Simulation summary

* cubic INbS (F-43m): r2SCAN+rVV10 mean atoms-in-molecules (AIM) charge on Nb 1.45 e, mean atoms-in-molecules (AIM) charge on S -0.95 e, mean atoms-in-molecules (AIM) charge on I -0.50 e
* zinc blende Sn0.5Ge0.5: r2SCAN mean atoms-in-molecules (AIM) charge on Sn 0.37 e, mean atoms-in-molecules (AIM) charge on Ge -0.37 e
* tetragonal GaIr2Sc3 (P4/mmm): r2SCAN mean atoms-in-molecules (AIM) charge on Sc 1.58 e, mean atoms-in-molecules (AIM) charge on Ir -1.80 e, mean atoms-in-molecules (AIM) charge on Ga -1.14 e
* MgAg6In (Amm2): r2SCAN mean atoms-in-molecules (AIM) charge on Mg 1.56 e, mean atoms-in-molecules (AIM) charge on Ag -0.34 e, mean atoms-in-molecules (AIM) charge on In 0.46 e
* rhombohedral La4P2Te (R-3m): r2SCAN+rVV10 mean atoms-in-molecules (AIM) charge on La 1.26 e, mean atoms-in-molecules (AIM) charge on P -1.87 e, mean atoms-in-molecules (AIM) charge on Te -1.31 e
* cubic F3InMn (Pm-3m): r2SCAN+U mean atoms-in-molecules (AIM) charge on Mn 1.64 e, mean atoms-in-molecules (AIM) charge on In 0.94 e, mean atoms-in-molecules (AIM) charge on F -0.86 e
* tetragonal Mg4Pd (I41/a): r2SCAN mean atoms-in-molecules (AIM) charge on Pd -3.79 e
* orthorhombic AlMg14Zn (Amm2): r2SCAN mean atoms-in-molecules (AIM) charge on Zn -2.92 e, mean atoms-in-molecules (AIM) charge on Al -3.16 e
* monoclinic Ag4Ba3In2 (C2/m): r2SCAN mean atoms-in-molecules (AIM) charge on Ba 1.22 e, mean atoms-in-molecules (AIM) charge on Ag -0.76 e, mean atoms-in-molecules (AIM) charge on In -0.31 e
* Sc3Co2 (C2/m): r2SCAN mean atoms-in-molecules (AIM) charge on Sc 1.28 e, mean atoms-in-molecules (AIM) charge on Co -1.93 e
* hexagonal GaScZr (P63/mmc): r2SCAN mean atoms-in-molecules (AIM) charge on Sc 1.34 e, mean atoms-in-molecules (AIM) charge on Zr 0.59 e, mean atoms-in-molecules (AIM) charge on Ga -1.92 e
* orthorhombic In4La3Zn4 (Immm): r2SCAN mean atoms-in-molecules (AIM) charge on La 1.35 e, mean atoms-in-molecules (AIM) charge on Zn -0.61 e, mean atoms-in-molecules (AIM) charge on In -0.40 e
* Co2Te3 (R-3c): r2SCAN mean atoms-in-molecules (AIM) charge on Co 0.23 e, mean atoms-in-molecules (AIM) charge on Te -0.15 e
* tetragonal PtRh4Sc5 (P4/mmm): r2SCAN mean atoms-in-molecules (AIM) charge on Sc 1.60 e, mean atoms-in-molecules (AIM) charge on Rh -1.57 e, mean atoms-in-molecules (AIM) charge on Pt -1.71 e
* ScMgZn3 (Cmcm): r2SCAN mean atoms-in-molecules (AIM) charge on Sc 1.50 e, mean atoms-in-molecules (AIM) charge on Mg 1.47 e, mean atoms-in-molecules (AIM) charge on Zn -0.99 e
* tetragonal Te2Ti3 (I4/mmm): r2SCAN+rVV10 mean atoms-in-molecules (AIM) charge on Ti 0.70 e, mean atoms-in-molecules (AIM) charge on Te -1.05 e
* trigonal Co3Fe2Ge (P-3m1): r2SCAN mean atoms-in-molecules (AIM) charge on Fe 0.37 e, mean atoms-in-molecules (AIM) charge on Co -0.19 e, mean atoms-in-molecules (AIM) charge on Ge -0.16 e
* orthorhombic CoIn2O8Te (Cmmm): r2SCAN+U mean atoms-in-molecules (AIM) charge on Co 1.79 e, mean atoms-in-molecules (AIM) charge on In 2.05 e, mean atoms-in-molecules (AIM) charge on Te 3.45 e, mean atoms-in-molecules (AIM) charge on O -1.17 e
* Ca4RuAg (C2/c): r2SCAN mean atoms-in-molecules (AIM) charge on Ca 1.15 e, mean atoms-in-molecules (AIM) charge on Ru -2.55 e, mean atoms-in-molecules (AIM) charge on Ag -2.06 e
* BaNiO3-type BaSe3Zr: r2SCAN+rVV10 mean atoms-in-molecules (AIM) charge on Ba 1.55 e, mean atoms-in-molecules (AIM) charge on Zr 1.98 e, mean atoms-in-molecules (AIM) charge on Se -1.18 e
* LaCuSbO (P4/nmm): r2SCAN mean atoms-in-molecules (AIM) charge on La 1.98 e, mean atoms-in-molecules (AIM) charge on Cu 0.04 e, mean atoms-in-molecules (AIM) charge on Sb -0.67 e, mean atoms-in-molecules (AIM) charge on O -1.35 e
* rhombohedral BCl12La7 (R-3): r2SCAN+rVV10 mean atoms-in-molecules (AIM) charge on La 1.66 e, mean atoms-in-molecules (AIM) charge on B -2.27 e, mean atoms-in-molecules (AIM) charge on Cl -0.78 e
* rhombohedral S12TeY6 (R-3): r2SCAN mean atoms-in-molecules (AIM) charge on Y 2.05 e, mean atoms-in-molecules (AIM) charge on Te 1.40 e, mean atoms-in-molecules (AIM) charge on S -1.14 e
* ZrNiZn4 (Pmma): r2SCAN mean atoms-in-molecules (AIM) charge on Zr 1.52 e, mean atoms-in-molecules (AIM) charge on Ni -0.73 e, mean atoms-in-molecules (AIM) charge on Zn -0.20 e